1. trigonal YSc₂S₃ [P-3m1]: DFT-HSE06 frequency of the lowest Γ-point optical mode (negative values denote imaginary frequencies) 133.2 cm^-1
2. MoNiGe [Imma]: DFT (LDA) calculated band gap 0.00 eV
3. rhombohedral Sc₂SeTe₂ [R-3m]: DFT-HSE06 calculated direct gap Eg,dir 1.752 eV
4. RbCsPdC2 [P3m1]: PET-OMAD-S (machine-learned potential) compression modulus 32 GPa
5. hexagonal TiMo₄AlC₂ [P-6m2]: r²SCAN+SOC formation enthalpy -0.16 eV/atom
6. AsOF [P-1], at 8 GPa: PBEsol+D3 calculated direct gap Eg,dir 3.334 eV
7. rhombohedral HgBe₃S₃Se [R3m], under uniaxial strain of -2% in the [11-20] direction: DFT-r2SCAN (remark: without LO-TO splitting) highest-frequency Γ mode without LO–TO splitting 648 cm^-1
8. NbNi3Si4 [R3]: DFT-r2SCAN (remark: without LO-TO splitting) highest-frequency Γ mode without LO–TO splitting 425 cm^-1